θ-TaN(0001), with a full layer of NH in the places of the next N, tetrakis(dimethylamido)hafnium adsorbed, surface cell area 0.89 nm² / transition-state theory on rev-vdW-DF2//r²SCAN+rVV10 (remark: not checked against measurements; a structure isn't fully relaxed; its electronic state is in doubt) / Arrhenius E_des for intact molecular desorption at 250 °C 0.69 eV / 150 °C rate constant for desorption as the intact molecule, as log10(k/s⁻¹) 11.3 / 250 °C rate constant for desorption as the intact molecule, as log10(k/s⁻¹) 12.9
hydroxylated m-HfO2(-111) (2.3 terminal OH/nm², 2.3 bridging OH/nm²), tetrakis(dimethylamido)hafnium adsorbed on a full inhibitor layer of aniline (bound by aniline + OH* → C6H6N* + H2O; 4.6 per nm²), less one molecule per cell,, surface cell area 1.31 nm² / transition-state theory on r²SCAN+rVV10 (remark: not checked against measurements; with estimated vibrations) / Arrhenius E_des for intact molecular desorption at 250 °C 0.64 eV / lg(A/s⁻¹) for desorption of the undissociated molecule, T = 250 °C 19.1 / 150 °C rate constant for desorption as the intact molecule, as log10(k/s⁻¹) 11.5 / 250 °C rate constant for desorption as the intact molecule, as log10(k/s⁻¹) 13.0
amorphous SiO2 surface bearing 4.1 OH groups per nm², trihydrido(trimethylamine)aluminium adsorbed on a full inhibitor layer of (dimethylamino)trimethylsilane (bound by SiMe3(NMe2) + H* → SiC3H9* + C2H7N; 2.8 per nm²), less one molecule per cell,, surface cell area 1.45 nm² / transition-state theory on HSE06-D3(BJ)//r²SCAN+rVV10 (remark: not checked against measurements; one patch of a glass that a learned potential made; the slab has a lower form; with estimated vibrations) / Arrhenius E_des for intact molecular desorption at 250 °C 0.57 eV / 150 °C rate constant for desorption as the intact molecule, as log10(k/s⁻¹) 9.6 / 250 °C rate constant for desorption as the intact molecule, as log10(k/s⁻¹) 10.9 / 350 °C rate constant for desorption as the intact molecule, as log10(k/s⁻¹) 11.8
W(110), with half a layer of O in threefold hollows (2×1), MoCl5 adsorbed on a full inhibitor layer of butanethiol (bound by BuSH → C4H9S* + ½ H2; 5.3 per nm²), less one molecule per cell,, 1.70 nm² cell / transition-state theory on optB88-vdW//r²SCAN+rVV10 (remark: not checked against measurements; each molecule is taken to wait as the bound ion; the adsorbed precursor is ionized, so this holds only at about one per cell; the reference layer relaxed to a lower form; with estimated vibrations) / Arrhenius E_des for intact molecular desorption at 400 °C 1.55 eV / 250 °C rate constant for desorption as the intact molecule, as log10(k/s⁻¹) 1.9 / 400 °C rate constant for desorption as the intact molecule, as log10(k/s⁻¹) 5.2 / 550 °C rate constant for desorption as the intact molecule, as log10(k/s⁻¹) 7.3
bare WC(0001), W-terminated, Mo(CO)6 adsorbed, surface cell area 0.88 nm² / transition-state theory on optB88-vdW//r²SCAN+rVV10 (remark: not checked against measurements) / Arrhenius E_des for intact molecular desorption at 250 °C 4.45 eV / 150 °C rate constant for desorption as the intact molecule, as log10(k/s⁻¹) -31.9 / 250 °C rate constant for desorption as the intact molecule, as log10(k/s⁻¹) -21.8 / 350 °C rate constant for desorption as the intact molecule, as log10(k/s⁻¹) -14.9 / 450 °C rate constant for desorption as the intact molecule, as log10(k/s⁻¹) -10.0
bare Co(0001), bis(ethylcyclopentadienyl)ruthenium adsorbed on a full inhibitor layer of trimethoxy(propyl)silane (bound by Si(nPr)(OMe)3 → SiC6H15O3* + ½ H2; 1.4 per nm²), 1.47 nm² cell / transition-state theory on r²SCAN+rVV10 (remark: not checked against measurements; the inhibitors move aside, over an unknown barrier; with estimated vibrations) / Arrhenius E_des for intact molecular desorption at 250 °C 0.81 eV / lg(A/s⁻¹) for desorption of the undissociated molecule, T = 250 °C 18.2 / 150 °C rate constant for desorption as the intact molecule, as log10(k/s⁻¹) 8.5 / 250 °C rate constant for desorption as the intact molecule, as log10(k/s⁻¹) 10.4 / 350 °C rate constant for desorption as the intact molecule, as log10(k/s⁻¹) 11.6
bare Rh(111), tetrakis(dimethylamido)hafnium adsorbed on a full inhibitor layer of (dimethylamino)trimethylsilane (bound by SiMe3(NMe2) → SiC5H14N* + ½ H2; 2.0 per nm²), less one molecule per cell,, 0.99 nm² cell / transition-state theory on r²SCAN+rVV10 (remark: not checked against measurements; r2SCAN+rVV10's magnetism here may be an artefact; with estimated vibrations) / Arrhenius E_des for intact molecular desorption at 250 °C 1.15 eV / lg(A/s⁻¹) for desorption of the undissociated molecule, T = 250 °C 19.1 / 150 °C rate constant for desorption as the intact molecule, as log10(k/s⁻¹) 5.3 / 250 °C rate constant for desorption as the intact molecule, as log10(k/s⁻¹) 8.0 / 350 °C rate constant for desorption as the intact molecule, as log10(k/s⁻¹) 9.8
clean molybdenum (110) surface, bis(cyclopentadienyl)dihydridomolybdenum adsorbed on a full inhibitor layer of acetic acid (bound by AcOH → C2H3O* + O* + ½ H2; 3.9 per nm²), surface cell area 1.54 nm² / transition-state theory on optB88-vdW//r²SCAN+rVV10 (remark: not checked against measurements; with estimated vibrations) / Arrhenius E_des for intact molecular desorption at 250 °C 0.85 eV / 150 °C rate constant for desorption as the intact molecule, as log10(k/s⁻¹) 6.9 / 250 °C rate constant for desorption as the intact molecule, as log10(k/s⁻¹) 8.9 / 350 °C rate constant for desorption as the intact molecule, as log10(k/s⁻¹) 10.2